[LAK on r2SCAN geometries] 4H polytype of SiC (P6₃mc) with manganese substituted for 6.25% of its silicon atoms (3.0×10²¹ dopants per cm³), uncharged dopants in a regular array, each on a quasi-cubic site next to 4 carbon atoms, r2SCAN lattice as before doping, 3m symmetry at the dopant, SOC ignored (remark: not checked against measurements; another form is close in energy, and other methods may prefer it): calculated VBM-referenced mean energy of the in-gap impurity band (IB) for minority spin = 3.02 eV, calculated bottom of the dopant-induced minority-spin band in the bandgap, referenced to the top of the valence band = 2.79 eV, calculated energy from the top of the valence band to the top of the minority-spin impurity band within the bandgap = 3.14 eV, filling fraction of the minority-spin dopant-induced band in the bandgap = 0.0 %, percentage manganese character of the dopant-induced in-gap band in the minority spin channel = 80 %, degree of localisation of the minority-spin in-gap impurity band on the atoms neighbouring Mn = 3 %
[TASK on r2SCAN geometries] heavily Ge-doped InAlP2 (P-4m2) with 3.12% substitution on the Al sublattice (3.4×10²⁰ cm⁻³), periodically doped ordered alloy, neutral impurities, r2SCAN cell parameters from before doping, excluding SOC (remark: not checked against measurements): calculated VBM-referenced mean energy of the in-gap impurity band (IB) for minority spin = 2.30 eV, calculated bottom of the dopant-induced minority-spin band in the bandgap, referenced to the top of the valence band = 2.11 eV, calculated energy from the top of the valence band to the top of the minority-spin impurity band within the bandgap = 2.37 eV, filling fraction of the minority-spin dopant-induced band in the bandgap = 1 %, percentage germanium character of the dopant-induced in-gap band in the minority spin channel = 30 %, degree of localisation of the minority-spin in-gap impurity band on the atoms neighbouring Ge = 43 %
[HSE06 on r2SCAN geometries] BAs (F-43m) with O on 3.12% of the As sites (1.1×10²¹ cm⁻³), periodic array of neutral dopants, at the undoped r2SCAN lattice, site symmetry mm2, no spin-orbit coupling (remark: not checked against measurements; another form is close in energy, and other methods may prefer it): calculated VBM-referenced mean energy of the in-gap impurity band (IB) for minority spin = 1.62 eV, calculated bottom of the dopant-induced minority-spin band in the bandgap, referenced to the top of the valence band = 1.28 eV, calculated energy from the top of the valence band to the top of the minority-spin impurity band within the bandgap = 1.69 eV, filling fraction of the minority-spin dopant-induced band in the bandgap = 0.0 %, percentage oxygen character of the dopant-induced in-gap band in the minority spin channel = 5 %, degree of localisation of the minority-spin in-gap impurity band on the atoms neighbouring O = 43 %